Simulation summary

According to optB88-vdW//rev-vdW-DF2, the reaction Si2Cl6(g) → 1/2 Si(s) + 3/2 SiCl4(g) (remark: not checked against measurements) has an electronic reaction energy of -0.07 eV, a reaction free energy with each gas at 1 bar (200 °C) of -0.33 eV, a reaction free energy with each gas at 1 bar (300 °C) of -0.38 eV and a reaction free energy with each gas at 1 bar (400 °C) of -0.42 eV.

According to r²SCAN+rVV10//rev-vdW-DF2, the cyclo[CCHCHCHCHCH] surface species on nickel (111) (remark: the same calculation in rev-vdW-DF2 missed its lab check) has a formation energy (against CH4(g) and H2(g)) of 6.70 eV.

According to r²SCAN + dilute-defect thermodynamics, antisite calcium on the aluminum sublattice (Ca(Al)) in Al4Ca (I4/mmm, no. 139) (Al site, Wyckoff position 4d) (remark: not checked against measurements) has an effective formation energy at low temperature (stoichiometric crystal) of 2.77 eV.

According to r²SCAN-D4/SMD//B3LYP-D4, the scission by aqueous OH⁻ of the Ti–N bond in a Ti(OH)3-NHTi(OH)3 cluster modeling the oxidized surface of titanium nitride (hydrolysis reaction, 3 additional explicit waters, etchant concentration 1 mol/L) (remark: this method missed its lab check; includes the metal's uptake of water; the metal may hold too few waters; forms with a further bridge, which can be much lower, were left out) has a Gibbs energy of the reactant complex relative to the separated reactants (25 °C) of -64.1 kJ/mol, a Gibbs energy of the transition state relative to the separated reactants (Ti-N breaks and H transfer, 25 °C) of -58.4 kJ/mol and a Gibbs energy of the product complex relative to the separated reactants (25 °C) of -112.7 kJ/mol.